Calculated properties

A Zn atom (bonded to 4 O; 3.31 Å from the defect) at an O vacancy (charge +2; the missing O was bonded to 1 In and 2 Zn; nearest metals Zn at 1.9 Å, Zn at 2.3 Å, In at 2.4 Å, Zn at 3.3 Å and In at 3.3 Å) in amorphous InGaZnO4 (cooled at 270 K/ps) was studied in r²SCAN (remark: such values missed their lab check; a learned potential made the glass), where its quadrupole coupling C_Q of ⁶⁷Zn equals 12.7 MHz and its field-gradient asymmetry η equals 0.08.